Relaxed structures from a DFT study of Ag on Ge's site at the 30° Shockley partial in Ge (Fd-3m)

They can include metastable forms and reference structures, such as a clean host or a free molecule. Learned potentials proposed many of the starting structures, and made any amorphous part.

The defect in the dipole's cell (AgGe575, charge -1), relaxed in r2SCAN:
576
Lattice="21.4749 -19.7064 0.976 20.3655 19.7064 -0.8394 0 0 16.0607" pbc="T T T"
Ge 12.506 6.935 -0.279
Ge 12.515 9.418 -0.322
Ge 28.771 10.248 -0.292
Ge 17.224 6.143 -0.158
Ge 26.49 6.965 -0.196
Ge 26.469 9.413 -0.203
Ge 14.855 10.232 -0.207
Ge 14.881 12.702 -0.183
Ge 17.278 3.685 -0.089
Ge 24.241 3.685 -0.08
Ge 24.185 6.139 -0.137
Ge 19.545 6.958 -0.132
Ge 19.525 9.416 -0.147
Ge 21.844 10.235 -0.147
Ge 21.853 12.693 -0.116
Ge 17.22 13.516 -0.122
Ge 24.168 13.515 -0.147
Ge 24.206 15.972 -0.079
Ge 21.939 2.86 -0.049
Ge 17.282 15.977 -0.046
Ge 19.621 16.808 -0.024
Ge 19.746 -0.417 0.092
Ge 26.656 -0.418 0.114
Ge 15.199 0.403 0.077
Ge 22.045 0.404 0.07
Ge 19.892 -2.873 0.199
Ge 12.934 -0.431 0.155
Ge 12.971 -2.903 0.287
Ge 26.885 -2.869 0.286
Ge 29.336 -6.953 0.45
Ge 10.748 -6.305 0.455
Ge 10.742 -3.899 0.457
Ge 8.411 -7.027 0.577
Ge 31.685 -6.151 0.588
Ge 31.709 -3.685 0.552
Ge 6.143 -2.895 0.698
Ge 34.052 -2.862 0.901
Ge 6.204 -0.409 0.874
Ge 3.948 0.429 0.97
Ge 41.285 -0.425 1.099
Ge 38.996 0.412 1.152
Ge 4.23 2.888 1.199
Ge 34.234 -0.4 1.32
Ge 6.6 3.688 1.282
Ge 6.646 6.155 1.372
Ge 34.547 3.753 1.47
Ge 34.574 6.193 1.521
Ge 8.996 6.938 1.589
Ge 29.953 6.987 1.643
Ge 32.241 2.975 1.678
Ge 29.942 9.431 1.678
Ge 11.356 10.243 1.671
Ge 9.6 -0.655 1.792
Ge 11.434 2.809 1.758
Ge 13.755 3.668 1.838
Ge 27.704 3.682 1.829
Ge 13.712 6.134 1.756
Ge 27.659 6.141 1.792
Ge 16.041 6.956 1.834
Ge 16.03 9.419 1.814
Ge 25.311 10.23 1.813
Ge 25.313 12.679 1.841
Ge 18.456 2.86 1.944
Ge 25.405 2.866 1.934
Ge 20.767 3.68 1.947
Ge 20.71 6.136 1.886
Ge 23.023 6.956 1.87
Ge 23 9.41 1.857
Ge 18.358 10.236 1.857
Ge 18.376 12.698 1.888
Ge 20.702 13.518 1.901
Ge 30.035 -0.412 1.994
Ge 20.755 15.977 1.974
Ge 23.076 16.81 1.952
Ge 16.286 -0.423 2.138
Ge 23.206 -0.421 2.095
Ge 11.749 0.381 2.136
Ge 18.584 0.405 2.098
Ge 25.483 0.411 2.079
Ge 18.754 -16.821 2.176
Ge 21.078 -15.988 2.162
Ge 21.133 -13.53 2.241
Ge 21.068 -3.694 2.219
Ge 16.423 -2.879 2.229
Ge 23.379 -2.875 2.228
Ge 16.516 -12.696 2.294
Ge 23.46 -12.709 2.263
Ge 16.521 -10.245 2.325
Ge 23.479 -10.248 2.299
Ge 18.832 -9.424 2.29
Ge 18.812 -6.97 2.281
Ge 25.8 -6.969 2.335
Ge 14.172 -6.171 2.343
Ge 21.124 -6.15 2.274
Ge 14.13 -3.715 2.292
Ge 28.086 -3.681 2.341
Ge 32.199 0.618 2.326
Ge 11.893 -9.471 2.444
Ge 25.809 -9.433 2.352
Ge 28.129 -6.146 2.425
Ge 9.583 -3.012 2.431
Ge 30.413 -2.828 2.433
Ge 30.494 -10.283 2.526
Ge 11.881 -7.03 2.473
Ge 32.858 -6.989 2.617
Ge 7.255 -6.218 2.604
Ge 7.278 -3.779 2.651
Ge 35.199 -6.176 2.797
Ge 7.579 0.375 2.799
Ge 35.254 -3.707 2.882
Ge 37.616 -2.902 2.952
Ge 2.831 -0.424 2.969
Ge 0.546 0.417 3.025
Ge 37.883 -0.439 3.156
Ge 35.62 0.393 3.236
Ge 7.8 2.823 3.271
Ge 35.689 2.878 3.423
Ge 33.422 7.003 3.549
Ge 10.175 6.078 3.634
Ge 10.171 3.582 3.691
Ge 31.088 3.871 3.655
Ge 31.084 6.279 3.669
Ge 12.514 6.927 3.742
Ge 12.52 9.408 3.705
Ge 28.787 10.232 3.716
Ge 28.857 2.878 3.841
Ge 26.501 6.966 3.808
Ge 26.475 9.418 3.806
Ge 14.855 10.234 3.812
Ge 14.879 12.705 3.841
Ge 14.948 2.851 3.891
Ge 17.27 3.676 3.93
Ge 24.243 3.688 3.935
Ge 17.217 6.136 3.86
Ge 24.193 6.142 3.877
Ge 19.539 6.955 3.884
Ge 19.524 9.415 3.867
Ge 21.843 10.236 3.867
Ge 21.86 12.695 3.896
Ge 17.218 13.515 3.902
Ge 24.177 13.521 3.863
Ge 24.226 15.978 3.929
Ge 28.897 0.403 4
Ge 21.942 2.861 3.967
Ge 17.276 15.976 3.983
Ge 19.611 16.807 3.999
Ge 19.774 -0.416 4.107
Ge 26.628 -0.415 4.106
Ge 15.075 0.399 4.128
Ge 22.062 0.406 4.092
Ge 22.215 -16.817 4.162
Ge 17.626 -15.985 4.21
Ge 24.556 -15.987 4.191
Ge 17.595 -3.699 4.238
Ge 19.896 -2.872 4.215
Ge 12.767 -0.458 4.234
Ge 17.665 -13.527 4.282
Ge 24.617 -13.525 4.274
Ge 19.981 -12.704 4.259
Ge 26.957 -12.714 4.345
Ge 19.991 -10.245 4.294
Ge 15.364 -9.427 4.343
Ge 22.312 -9.427 4.303
Ge 15.345 -6.977 4.34
Ge 22.294 -6.968 4.293
Ge 17.65 -6.153 4.29
Ge 24.616 -6.154 4.326
Ge 24.561 -3.695 4.262
Ge 12.973 -2.906 4.309
Ge 26.876 -2.865 4.309
Ge 13.065 -10.272 4.421
Ge 26.986 -10.244 4.375
Ge 29.326 -9.431 4.503
Ge 29.336 -6.948 4.46
Ge 10.701 -6.177 4.478
Ge 10.685 -3.714 4.489
Ge 31.683 -3.601 4.509
Ge 8.407 -7.026 4.59
Ge 31.677 -6.097 4.563
Ge 6.186 -2.925 4.704
Ge 6.401 -0.458 4.819
Ge 34.079 -2.862 4.88
Ge 4.1 0.409 4.933
Ge 32.297 0.627 4.899
Ge 34.444 -0.423 5.225
Ge 41.233 -0.426 5.157
Ge 38.949 0.414 5.22
Ge 4.253 2.878 5.202
Ge 6.615 3.68 5.277
Ge 6.656 6.151 5.377
Ge 34.579 3.771 5.453
Ge 34.587 6.209 5.531
Ge 32.283 2.985 5.563
Ge 9.002 6.941 5.599
Ge 29.946 7.022 5.712
Ge 29.939 9.456 5.721
Ge 11.347 10.274 5.675
Ge 11.402 2.791 5.788
Ge 27.699 3.705 5.846
Ge 13.703 6.116 5.78
Ge 27.654 6.16 5.812
Ge 16.029 9.412 5.829
Ge 25.307 10.236 5.82
Ge 30.258 -0.365 5.929
Ge 25.407 2.869 5.95
Ge 13.738 3.647 5.861
Ge 20.712 6.139 5.898
Ge 16.034 6.946 5.852
Ge 23.023 6.959 5.882
Ge 22.999 9.412 5.87
Ge 18.36 10.229 5.873
Ge 18.383 12.691 5.902
Ge 25.305 12.681 5.857
Ge 20.709 13.516 5.913
Ge 18.459 2.862 5.958
Ge 20.768 3.683 5.96
Ge 20.766 15.976 5.983
Ge 23.09 16.809 5.96
Ge 16.32 -0.423 6.111
Ge 23.218 -0.417 6.124
Ge 18.607 0.408 6.092
Ge 25.506 0.413 6.106
Ge 18.752 -16.818 6.201
Ge 21.076 -15.983 6.185
Ge 21.069 -3.69 6.238
Ge 16.43 -2.879 6.238
Ge 23.38 -2.871 6.25
Ge 21.132 -13.524 6.26
Ge 16.527 -12.686 6.304
Ge 23.459 -12.7 6.282
Ge 16.526 -10.236 6.341
Ge 23.483 -10.238 6.315
Ge 18.837 -9.419 6.308
Ge 18.814 -6.964 6.302
Ge 21.127 -6.146 6.294
Ge 14.137 -3.716 6.314
Ge 11.573 0.355 6.259
Ge 11.896 -9.466 6.433
Ge 25.814 -9.421 6.37
Ge 11.888 -7.029 6.437
Ge 25.81 -6.954 6.351
Ge 14.18 -6.169 6.353
Ge 28.144 -6.127 6.436
Ge 28.106 -3.654 6.357
Ge 30.442 -2.797 6.437
Ge 30.494 -10.278 6.54
Ge 32.836 -6.943 6.618
Ge 7.249 -6.225 6.625
Ge 9.55 -3.001 6.58
Ge 7.256 -3.788 6.699
Ge 35.187 -6.162 6.815
Ge 35.229 -3.693 6.906
Ge 2.903 -0.423 6.926
Ge 7.391 0.413 6.924
Ge 37.591 -2.89 6.971
Ge 0.619 0.419 6.994
Ge 37.764 -0.419 7.212
Ge 9.527 -0.649 7.257
Ge 35.47 0.447 7.307
Ge 7.763 2.846 7.306
Ge 35.657 2.915 7.447
Ge 31.147 3.721 7.644
Ge 33.43 7.013 7.564
Ge 10.152 3.591 7.713
Ge 10.166 6.086 7.653
Ge 31.131 6.177 7.669
Ge 12.514 9.423 7.708
Ge 28.771 10.254 7.738
Ge 28.862 2.902 7.848
Ge 12.505 6.938 7.752
Ge 26.482 6.989 7.813
Ge 26.465 9.43 7.815
Ge 14.855 10.233 7.822
Ge 14.883 12.702 7.846
Ge 29.069 0.453 7.948
Ge 14.964 2.85 7.904
Ge 17.277 3.685 7.944
Ge 24.239 3.688 7.948
Ge 17.224 6.143 7.875
Ge 24.185 6.144 7.89
Ge 19.545 6.959 7.9
Ge 19.526 9.417 7.885
Ge 21.846 10.236 7.884
Ge 21.854 12.694 7.915
Ge 17.222 13.515 7.907
Ge 24.169 13.514 7.885
Ge 21.939 2.861 7.98
Ge 17.285 15.977 7.984
Ge 24.207 15.971 7.952
Ge 19.624 16.808 8.005
Ge 19.754 -0.415 8.132
Ge 26.765 -0.398 8.081
Ge 15.195 0.402 8.112
Ge 22.056 0.406 8.116
Ge 22.234 -16.815 8.17
Ge 17.614 -15.982 8.229
Ge 24.572 -15.987 8.196
Ge 19.899 -2.869 8.236
Ge 12.931 -0.432 8.188
Ge 17.662 -13.523 8.3
Ge 24.626 -13.524 8.283
Ge 19.98 -12.701 8.277
Ge 19.997 -10.241 8.311
Ge 22.318 -9.42 8.32
Ge 22.306 -6.959 8.308
Ge 17.645 -6.147 8.308
Ge 24.63 -6.14 8.343
Ge 17.594 -3.691 8.257
Ge 24.58 -3.679 8.278
Ge 12.971 -2.902 8.318
Ge 26.902 -2.851 8.329
Ge 26.966 -12.717 8.355
Ge 13.052 -10.247 8.437
Ge 26.99 -10.244 8.389
Ge 15.363 -9.427 8.36
Ge 15.338 -6.976 8.358
Ge 29.327 -9.424 8.517
Ge 29.333 -6.937 8.48
Ge 10.749 -6.303 8.485
Ge 10.742 -3.897 8.487
Ge 8.411 -7.023 8.607
Ge 31.668 -6.075 8.587
Ge 31.664 -3.572 8.55
Ge 6.144 -2.897 8.729
Ge 34.05 -2.839 8.909
Ge 6.201 -0.41 8.906
Ge 3.946 0.429 9.002
Ge 41.305 -0.425 9.126
Ge 39.026 0.417 9.178
Ge 4.231 2.888 9.231
Ge 34.308 -0.388 9.312
Ge 6.6 3.69 9.313
Ge 6.647 6.158 9.404
Ge 34.566 3.774 9.498
Ge 34.589 6.211 9.551
Ge 8.996 6.945 9.619
Ge 32.254 3.032 9.69
Ge 29.959 7.013 9.686
Ge 29.945 9.449 9.714
Ge 11.348 10.275 9.686
Ge 9.597 -0.656 9.824
Ge 11.433 2.809 9.788
Ge 27.683 3.764 9.83
Ge 13.711 6.135 9.786
Ge 27.651 6.2 9.803
Ge 16.029 9.422 9.844
Ge 25.313 10.228 9.844
Ge 13.753 3.669 9.869
Ge 20.712 6.137 9.916
Ge 16.04 6.958 9.865
Ge 23.024 6.957 9.901
Ge 23.001 9.411 9.888
Ge 18.358 10.237 9.888
Ge 18.374 12.699 9.92
Ge 25.313 12.678 9.872
Ge 20.701 13.519 9.933
Ge 18.458 2.861 9.975
Ge 25.416 2.875 9.954
Ge 20.77 3.681 9.978
Ge 20.754 15.978 10.006
Ge 23.076 16.808 9.985
Ge 23.282 -0.405 10.115
Ge 30.097 -0.341 10.052
Ge 18.585 0.407 10.131
Ge 25.594 0.422 10.094
Ge 18.764 -16.816 10.208
Ge 21.085 -15.984 10.194
Ge 16.287 -0.421 10.171
Ge 11.745 0.381 10.167
Ge 32.283 0.665 10.225
Ge 21.138 -13.524 10.273
Ge 16.528 -12.682 10.324
Ge 23.465 -12.702 10.294
Ge 23.486 -10.239 10.331
Ge 18.842 -9.413 10.321
Ge 18.823 -6.959 10.313
Ge 21.138 -6.138 10.308
Ge 14.131 -3.712 10.323
Ge 21.089 -3.681 10.255
Ge 16.424 -2.877 10.261
Ge 23.407 -2.86 10.271
Ge 16.53 -10.233 10.356
Ge 25.815 -9.42 10.384
Ge 25.813 -6.952 10.37
Ge 14.175 -6.166 10.375
Ge 28.109 -3.652 10.386
Ge 11.897 -9.46 10.477
Ge 11.884 -7.022 10.505
Ge 28.142 -6.123 10.461
Ge 9.582 -3.013 10.462
Ge 30.423 -2.773 10.499
Ge 30.493 -10.272 10.557
Ge 32.842 -6.942 10.63
Ge 7.256 -6.219 10.637
Ge 7.278 -3.781 10.683
Ge 35.195 -6.166 10.817
Ge 7.576 0.374 10.83
Ge 35.243 -3.701 10.904
Ge 37.612 -2.899 10.975
Ge 2.829 -0.425 11.004
Ge 0.545 0.417 11.062
Ge 37.913 -0.44 11.175
Ge 35.66 0.391 11.254
Ge 7.799 2.823 11.302
Ge 35.691 2.874 11.451
Ge 33.434 7.015 11.58
Ge 10.17 3.584 11.72
Ge 31.107 3.886 11.693
Ge 10.175 6.081 11.662
Ge 31.104 6.289 11.703
Ge 12.515 9.422 11.722
Ge 28.835 3.006 11.823
Ge 12.511 6.937 11.764
Ge 26.503 6.968 11.846
Ge 26.476 9.418 11.842
Ge 14.852 10.241 11.839
Ge 28.789 10.232 11.755
Ge 14.949 2.852 11.92
Ge 17.217 6.138 11.889
Ge 24.197 6.141 11.905
Ge 19.54 6.956 11.915
Ge 19.524 9.415 11.898
Ge 21.844 10.235 11.899
Ge 14.871 12.713 11.868
Ge 21.859 12.695 11.927
Ge 17.213 13.518 11.931
Ge 24.178 13.515 11.897
Ge 29.004 0.607 12.041
Ge 21.951 2.863 11.994
Ge 17.271 3.678 11.959
Ge 24.253 3.686 11.964
Ge 17.267 15.979 12.012
Ge 24.226 15.974 11.962
Ge 19.604 16.808 12.029
Ge 19.795 -0.413 12.126
Ge 22.092 0.408 12.105
Ge 22.216 -16.816 12.195
Ge 17.627 -15.983 12.239
Ge 24.557 -15.985 12.223
Ge 19.902 -2.868 12.245
Ge 26.757 -0.358 12.158
Ge 15.073 0.4 12.157
Ge 17.669 -13.525 12.313
Ge 24.619 -13.523 12.305
Ge 19.985 -12.698 12.291
Ge 19.999 -10.238 12.326
Ge 22.321 -9.414 12.335
Ge 22.312 -6.952 12.325
Ge 17.655 -6.148 12.32
Ge 17.6 -3.695 12.268
Ge 24.613 -3.661 12.306
Ge 12.972 -2.905 12.34
Ge 12.766 -0.457 12.265
Ge 26.959 -12.709 12.376
Ge 26.99 -10.237 12.406
Ge 15.37 -9.42 12.374
Ge 15.35 -6.971 12.37
Ge 24.638 -6.127 12.363
Ge 26.946 -2.818 12.374
Ge 13.072 -10.262 12.452
Ge 29.328 -9.418 12.536
Ge 29.346 -6.93 12.499
Ge 10.701 -6.177 12.511
Ge 10.684 -3.713 12.52
Ge 8.408 -7.026 12.626
Ge 31.682 -6.069 12.599
Ge 31.669 -3.564 12.611
Ge 6.185 -2.926 12.735
Ge 32.289 0.52 12.721
Ge 34.083 -2.863 12.907
Ge 6.398 -0.459 12.852
Ge 4.097 0.408 12.967
Ge 34.448 -0.425 13.216
Ge 41.222 -0.425 13.195
Ge 4.253 2.878 13.234
Ge 38.934 0.412 13.261
Ge 6.614 3.68 13.307
Ge 6.656 6.151 13.407
Ge 34.545 3.736 13.475
Ge 32.262 2.864 13.568
Ge 34.575 6.181 13.56
Ge 9.002 6.94 13.628
Ge 11.349 10.269 13.701
Ge 11.403 2.792 13.818
Ge 13.701 6.122 13.805
Ge 29.953 7.004 13.751
Ge 29.943 9.443 13.757
Ge 13.737 3.651 13.888
Ge 27.705 3.705 13.895
Ge 20.714 6.137 13.928
Ge 27.656 6.156 13.856
Ge 16.033 6.949 13.88
Ge 23.027 6.955 13.912
Ge 16.026 9.415 13.857
Ge 23 9.409 13.901
Ge 18.357 10.231 13.902
Ge 25.311 10.226 13.86
Ge 18.379 12.693 13.931
Ge 25.307 12.674 13.893
Ge 20.706 13.516 13.943
Ag 30.298 -0.307 13.981
Ge 18.462 2.862 13.986
Ge 25.412 2.868 13.982
Ge 20.773 3.681 13.989
Ge 20.761 15.976 14.013
Ge 23.087 16.809 13.99
Ge 16.324 -0.423 14.134
Ge 23.23 -0.414 14.142
Ge 18.613 0.408 14.11
Ge 25.521 0.411 14.13
Ge 18.746 -16.819 14.232
Ge 21.073 -15.984 14.217
Ge 21.132 -13.523 14.291
Ge 16.517 -12.7 14.334
Ge 23.46 -12.696 14.312
Ge 23.488 -10.232 14.346
Ge 18.833 -9.424 14.338
Ge 18.813 -6.968 14.331
Ge 21.126 -6.147 14.323
Ge 14.137 -3.716 14.344
Ge 21.073 -3.69 14.265
Ge 16.428 -2.879 14.266
Ge 23.385 -2.869 14.278
Ge 11.574 0.355 14.289
Ge 16.521 -10.247 14.37
Ge 25.821 -9.41 14.4
Ge 25.831 -6.938 14.385
Ge 14.179 -6.171 14.383
Ge 28.215 -3.599 14.418
Ge 11.896 -9.47 14.464
Ge 11.887 -7.032 14.468
Ge 28.165 -6.089 14.476
Ge 30.495 -10.279 14.569
Ge 32.837 -6.953 14.646
Ge 9.55 -3.001 14.611
Ge 30.578 -2.717 14.626
Ge 7.248 -6.225 14.658
Ge 7.255 -3.789 14.731
Ge 35.182 -6.162 14.849
Ge 35.225 -3.692 14.937
Ge 37.583 -2.891 15.004
Ge 2.897 -0.423 14.96
Ge 0.61 0.417 15.03
Ge 7.393 0.412 14.954
Ge 37.718 -0.419 15.249
Ge 9.529 -0.649 15.287
Ge 35.405 0.436 15.345
Ge 7.764 2.846 15.335
Ge 35.635 2.902 15.474
Ge 33.415 6.985 15.591
Ge 10.153 3.59 15.742
Ge 31.132 3.624 15.664
Ge 10.166 6.084 15.682
Ge 31.127 6.106 15.697
Ge 28.844 2.799 15.884
Ge 14.964 2.851 15.932
Ge 28.937 0.321 15.955
Ge 22.23 -16.817 16.201
Ge 24.568 -15.989 16.226
Ge 17.598 -15.992 16.259
Ge 17.653 -13.533 16.33
Ge 24.623 -13.527 16.312
Ge 19.972 -12.709 16.307
Ge 19.991 -10.25 16.34
Ge 22.311 -9.429 16.349
Ge 22.297 -6.971 16.337
Ge 17.639 -6.154 16.337
Ge 17.588 -3.697 16.284
Ge 24.569 -3.698 16.304
Ge 26.964 -12.722 16.385
Ge 26.988 -10.25 16.418
Ge 15.354 -9.441 16.389
Ge 15.332 -6.987 16.387
Ge 24.619 -6.154 16.37
Ge 13.043 -10.268 16.466
Ge 29.324 -9.436 16.548
